First-principles data

We ran r2SCAN meta-GGA on the (11-20) surface of RbScS2 (R-3m) (9.5 Å film) and found that its ionisation energy is 4.4 eV.
We ran BEEF-vdW on Sn2 Sr5 (C2/c) and found that its N(E) within ~0.4 eV of EF is 0.566 states/eV per atom.
We ran HSE06 hybrid DFT on substitutional Se on the S site (site 1 of 2) in Ir1 K1 S2 (R3m) (1 out of 14) and found that its calculated max. energy gap near EF is 2.286 eV and its calculated ε(lowest unoccupied) − ε(highest occupied) is 2.286 eV.
We ran HSE06 hybrid DFT on Ag4 Ca1 Mg2 Sr1 (Pmm2) and found that its calculated energy band gap is 0.0 eV.